4H-SiC(000-1) with H on all other sites, reaction SiH3Cl(g) → SiH3* + Cl* (dissociative adsorption) at two neighbouring top atoms (bare C and bare C), lateral cell area of 0.98 nm² | r2SCAN+rVV10 | bond distance of the new Si-C bond in the product state 1.88 Å | bond distance of the new Cl-C bond in the product state 1.84 Å
wurtzite GaN alloyed with Gd at 33.3% of the cation sites, (0001) film, -1% biaxial strain, one Ga32Gd16N48 SQS | r2SCAN+rVV10 | average Born dynamical charge of Ga transverse to the c axis 2.72 e | mean Z*zz of Ga (z ∥ c) 2.80 e | average Born dynamical charge of Gd transverse to the c axis 3.23 e | mean Z*zz of Gd (z ∥ c) 3.42 e | average Born dynamical charge of N transverse to the c axis -2.89 e | mean Z*zz of N (z ∥ c) -3.01 e
an adlayer of cymene on Ru(10-11), 1.59 nm² cell, cymene: p-cymene | optB88-vdW//rev-vdW-DF2 (remark: not checked against measurements) | ΔE_ads per adsorbate (mean, 0.6 nm^-2, negative = exothermic) -2.82 eV | ΔE_ads per adsorbate (mean, 1.3 nm^-2, negative = exothermic) -2.59 eV | ΔE_ads per adsorbate (mean, 1.9 nm^-2, negative = exothermic) -2.50 eV
an extra Mo atom in hydrogenated amorphous silicon carbonitride (SiCN:H) with 39% H, charge 0, mean over cells | r²SCAN (remark: the glass is a bond-switching model) | Bader atomic charge of Mo at the migration starting point 0.90 e | total magnetization at the starting point of the migration path 1 Bohr magnetons | NN distance of Mo (initial state, IS, of the migration path) 1.80 Å | deformation energy of the glass, initial site of the hop 6.26 eV
vacant O site with hydrogen introduced, located close to where amorphous Al2O3 meets the (001) face of bixbyite In2O3, 2.4 Å deep in bixbyite-phase In2O3, relative to interface 1 | HSE (remark: one site in one model; not checked against measurements) | hydrogen binding energy (positive when bound, relative to the free atom) for a charge-conserving reaction at q = +1 2.94 eV | hydrogen binding energy referenced to the isolated atom in the n-type limit (Fermi energy at the CBM of bixbyite In2O3, positive if favorable) 2.68 eV
O_N at the 180° domain wall parallel to (10-10) in hexagonal wurtzite AlN, motion of a zigzag IDB* constrained to be planar, biaxial basal strain Δa/a = +4%, one defect (q = +1) in each 94 Å² of wall | r2SCAN on r2SCAN+rVV10 geometries (remark: not checked against measurements; uncorrected for its images' field, which can attract the wall) | Eb (wall step through the defect, easier direction) 1.906 eV | energy barrier for the domain wall to step through the defect in the harder direction 2.055 eV | Ea for domain-wall motion past the defect (overall, easy direction) 2.141 eV | overall DW propagation barrier across the defect site (harder direction) 2.146 eV
Si2N2O (Cmc21), B on Si's site next to interstitial H, charge 0, C1 symmetry, atom: the defect's B, with 3 N as neighbours | r²SCAN | highest single-atom vibrational wavenumber with all other atoms frozen 967 cm-1 | middle principal Einstein frequency of the atom with the rest of the lattice held fixed 960 cm-1 | lowest principal Einstein frequency of the atom with the rest of the lattice held fixed 546 cm-1
α-quartz SiO2 (P3221, trigonal), B_{Si}–As_{Si} center, charge -1, spin 1/2, about C1 symmetry, nucleus: O with 1 B at 1.49 Å and 1 As at 1.77 Å, 1.77 Å from the atom with the most spin | HSE (remark: this charge is never the stable one) | smallest-magnitude principal value of the ¹⁷O hyperfine tensor -14.4 MHz | ¹⁷O principal hyperfine coupling constant (middle by magnitude) -15.2 MHz | ¹⁷O A-tensor eigenvalue of largest magnitude -169 MHz | A_iso^core(¹⁷O) 42.3 MHz
coincidence interface of Mo(110) with N-terminated WC-type TaN(0001), 15:14 surface unit cells, twist angle 0.4°, in-plane strain in TaN of 1.4% and -0.7% | RPBE (remark: not checked against measurements; an idealized interface) | work of separation on the Mo side of the interface, with the Mo interfacial layer left behind 5.21 J m-2
non-crystalline InGaZnO4, In atom (neighbours O at 2.15, 2.17, 2.23 and 2.25 Å; nearest metal Ga at 2.96 Å; 3.87 Å from the defect) with the most spin in its sphere at an O vacancy holding one H (charge 0; as H on metal; the missing O was bonded to 2 In and 1 Ga; nearest metals Ga at 2.1 Å, Ga at 2.3 Å, In at 2.5 Å, In at 2.7 Å and In at 3.4 Å) | LAK on r2SCAN geometries (remark: not checked against measurements; a learned potential made the glass; it may ionize in a larger cell; the isotropic part lacks core polarization; this form is never the stable one in HSE06) | Fermi contact term for ¹¹⁵In 6812 MHz | ¹¹⁵In HFCC (smallest-magnitude principal component) 6752 MHz | ¹¹⁵In hyperfine interaction along the principal axis of second-strongest coupling 6757 MHz | principal ¹¹⁵In hyperfine coupling constant of greatest magnitude 6925 MHz
CH2CCH on the Al/Sc-terminated (111) surface of Al3Sc | optB88-vdW//rev-vdW-DF2 (remark: the same calculation in rev-vdW-DF2 missed its lab check) | reaction energy of formation from gaseous CH4 and gaseous H2 3.24 eV
gas-phase reaction PH2(OH) → PH + H2O | ωB97M-V//PBE0-D3(BJ) (remark: not checked against measurements) | reaction enthalpy ΔHr at T = 298 K 210.8 kJ/mol | Gibbs free energy of reaction at 298 K and 1 bar 171 kJ/mol | Gibbs free energy of reaction at 500 K and 1 bar 143 kJ/mol | Gibbs free energy of reaction at 700 K and 1 bar 116 kJ/mol